r2SCAN meta-GGA gives Sc$_{8}$C$_{3}$NS$_{4}$ (space group R-3m) an electrons per atom (filled shells, Sc 3d) of 1.6, a band centre from the Fermi level (filled shells, Sc 3d) of -3.24 eV, an electrons per atom (filled shells, C 2p) of 3.5, a band centre from the Fermi level (filled shells, C 2p) of -2.28 eV, an electrons per atom (filled shells, N 2p) of 4.3 and a band centre from the Fermi level (filled shells, N 2p) of -3.72 eV.
r2SCAN meta-GGA gives Sr5Ag2Sn (space group I4/mcm) a permittivity at 633 nm (ε1) of -5.0 and a permittivity at 633 nm (ε2) of 12.